trigonal ordered GaTe₀.₂₅Se₀.₅S₀.₂₅ (space group P3m1, trigonal) by r2SCAN+D3(BJ) => cell parameter a 3.797 Å, c 16.19 Å
tetragonal ordered Si₀.₅Ge₀.₅O₂ (space group P4̄m2, tetragonal) by rev-vdW-DF2 => cell parameter a 2.939 Å, c 7.797 Å, theoretical density 4.061 g/cm3, average nearest-neighbor distance ⟨d_NN⟩ 1.722 Å, average distance between Ge and its 4 nearest neighbours 1.775 Å
InGaP2 (space group P3m1) by PBE => cell parameter a 4.051 Å, c 19.91 Å
orthorhombic BiPb₂ScO₆ (space group Amm2, orthorhombic) by r2SCAN => cell parameter a 8.297 Å, unit-cell parameter b 5.921 Å, c 5.976 Å, theoretical density 8.646 g/cm3, average nearest-neighbor distance ⟨d_NN⟩ 2.128 Å, average distance between Bi and its 4 nearest neighbours 2.068 Å